Calculated properties

| Crystal | Space group | Case | Method | Remark | Result |
|---|---|---|---|---|---|
| CrMoW | P3m1, #156 | neutral W vacancy (V(W)) (14-fold site), supercell size: 36 atoms | DFT-r2SCAN | - | density of states within about 0.4 eV of the Fermi energy 0.661 states/eV per atom |
| VMoTaO6 | P-421m | (100) surface, 7.1 Å film | DFT-HSE06 | - | ionization energy 6.2 eV |
| Co2Mn4SiGe | P-4m2, #115 | - | DFT-r2SCAN | doubtful | density of states within about 0.4 eV of the Fermi energy 0.505 states/eV per atom; spin polarization around the Fermi energy 75.17 %; largest on-site spin moment 3.406 Bohr magnetons |
| Zr6Co6LiNi2 | Immm | - | DFT-r2SCAN | - | ρ_calc 7.512 g cm⁻³; average nearest-neighbor distance ⟨d_NN⟩ 2.421 Å; lattice parameter a 5.123 Å; cell length b 7.418 Å; c 11.93 Å; mean Li–neighbor distance (4 nearest neighbors) 2.452 Å |
| Sc6GeS5 | C2/m, #12 | - | SevenNet-0 (machine-learned potential) | without LO-TO splitting | ω_max(Γ) 276 cm^-1 |
| Ni6CoRuSi8 | Pm, #6 | Ge atom occupying a Si lattice site (Ge(Si)) (site 7 of 8), 1 of 16 replaced | rev-vdW-DF2 | - | density of states within about 0.4 eV of the Fermi energy 0.302 states/eV per atom |
| Zn2CdSeTe2 | I-4m2, #119 | - | PET-OMat-S (machine-learned potential) | - | ΔE_f -0.5 eV/atom |
| PtTi3O | I4/mcm, #140 | - | r²SCAN+rVV10 | - | density of states within about 0.4 eV of the Fermi energy 0.890 states/eV per atom |